Sc2Te in #139
functional: hybrid DFT (HSE06)
atomic volume: 22 Å3/atom

Al2ScYN4 in #12, +3% biaxial strain in the (001) plane
functional: PET-OMat-S+D3(BJ) (machine-learned potential)
atomic volume: 11 Å3/atom

Al4CuPtZr2 in #38
functional: DFT (r2SCAN)
atomic volume: 17 Å3/atom

SnLa3O in #221, +0.8% biaxial strain in the (001) plane
functional: DFT (PBEsol)
atomic volume: 25 Å3/atom

PbSiGe2 in #25
functional: HISS
atomic volume: 25 Å3/atom

Al7InN5AsP2 in #6, +2% uniaxial strain along [010]
functional: DFT (r2SCAN)
atomic volume: 15 Å3/atom

GaMn2Si in #65
functional: hybrid DFT (HSE06)
remark: doubtful
atomic volume: 15 Å3/atom

InPt2Zn in #25, +0.5% biaxial strain in the (010) plane
functional: r²SCAN+SOC
atomic volume: 16 Å3/atom

InScYN3 in #156, -3% biaxial strain in the (0001) plane
functional: DFT (PBEsol)
atomic volume: 12 Å3/atom

SrBaSe2O8 in #148
functional: HISS+SOC
atomic volume: 16 Å3/atom

FrCsBaSrF6 in F-43m
functional: DFT (r2SCAN)
atomic volume: 24 Å3/atom

Zr3S2Se4 in #146, at 1.5 GPa
functional: rVV10
atomic volume: 24 Å3/atom